At the LDA+U level, orthorhombic Cu₂CoI₄ (space group #42) shows a largest spin moment on one atom of 2.408 μB.

According to rMS-RPBEl, monoclinic As₂SSe₂ (space group #12) has a reflectance at 589 nm of 45.59 %, a refractive index at 589 nm of 4.489, an extinction coefficient at 589 nm of 1.695, a refractive index at 193 nm of 1.212 and an extinction coefficient at 193 nm of 2.094. Experiment gives As2SSe2 (amorphous) a refractive index of 2.7 (at 1550 nm).

According to PBEsol+DMFT, hexagonal niobium carbide (space group #194) has a largest lasting moment of a d shell in the paramagnet of 0.072 μB, a largest instantaneous moment of a d shell of 1.661 μB and a mass enhancement of the quasiparticles of 1.054.

At the SevenNet-l3i5 (machine-learned potential) level, SrTiSb (space group I4/mmm) (remark: doubtful: it relaxed to a cell whose proportions differ from the given one's by over 8%) shows a lowest optical phonon at the zone centre (negative if imaginary) of 63.87 cm⁻¹.

At the HSE06 level, monoclinic TaNbVO₆ (space group #8) (moments aligned in the same direction) shows a calculated band gap of 1.61 eV.

According to AM05, tetragonal TiNbSn₂As₂ (space group #99) ((001) plane strained biaxially by +3%) has a density of states within about 0.2 eV of the Fermi level of 0.421 states/eV per atom.

According to MEAM (force field), hexagonal CrFe₃ (space group #187) has a bulk modulus of 182 GPa.

At the LDA level, post-aragonite calcium carbonate (space group #59) (pressure: 8 GPa) (remark: doubtful) shows a mean electron effective mass of 1.75 electron masses.